First-principles data

Within r²SCAN, BAl4Sb5 (space group Cm) is found to have a lowest zone-centre optic mode frequency (negative when imaginary) of 61.69 1/cm.
Au3InSnBi (space group R3) ([11-20], [1-100] shear strain component = +1.8%) was studied in r²SCAN, where its mean nearest-neighbour (NN) spacing equals 2.865 Å, its shortest In–X distance (X in the first shell) equals 2.861 Å and its maximum distance from In to its first-shell neighbors equals 3.171 Å.
KNaCu2Te2 (space group P-3m1) was studied in PBEsol, where its lowest zone-centre optic mode frequency (negative when imaginary) equals 35.67 1/cm.
CaPtSiGe2 (space group I4mm) (+1.2% biaxial strain in the (110) plane) was studied in SCAN, where its volume equals 18.9 Å³ per atom.
Be2Zn3Se4Te (space group R3m) was studied in PBEsol+U, where its volume equals 20.8 Å³ per atom.
Nb3CN2 (space group Amm2) was studied in LDA, where its electronic density of states near the Fermi level (within about 0.2 eV) equals 0.262 states/eV per atom.
K2Pd3Se4 (space group Fmmm) was studied in PBEsol, where its B0 equals 23 GPa.
Within vdW-DF-cx, SrPdAg4 (space group P-6m2) is found to have an electronic density of states near the Fermi level (within about 0.2 eV) of 0.275 states/eV per atom.
TiSi3C4 (space group R3m) (4 GPa) was studied in PBEsol, where its lowest zone-centre optic mode frequency (negative when imaginary) equals 103.5 1/cm, its isotropic average of the lattice thermal conductivity tensor at 300 K equals 129.9 W/m-K, its κL perpendicular to c at 300 K equals 174.8 W/m-K and its isotropic average of the lattice thermal conductivity tensor at 300 K in the absence of isotopic disorder equals 148.6 W/m-K.
Ca3PtO4 (space group I4/mmm) was studied in HSE06, where its electron effective mass m* equals 0.75 m₀.
Sn2F3Br (space group Cmcm) was studied in PBEsol, where its formation energy equals -1.92 eV atom⁻¹.
Within sX-LDA, GaAsO4 (space group C2221) is found to have a theoretical energy band gap of 5.33 eV.
BeCu2SiS4 (space group I-42m) (+3% (100) biaxial strain) was studied in r²SCAN, where its volume equals 17.0 Å³ per atom.
Within HISS, MgHfPt4Zn2 (space group P4/mmm) (on the lattice of MgHfRh4Zn2) is found to have an electronic density of states near the Fermi level (within about 0.2 eV) of 0.382 states/eV per atom.
Within PBEsol+D3(BJ), AgBC4P3N (space group R3m) (remark: doubtful) is found to have an electron effective mass m* of 1.79 m₀.
Within PBEsol, Ga3AlP2As2 (space group Pmm2) is found to have a theoretical energy band gap of 1.13 eV.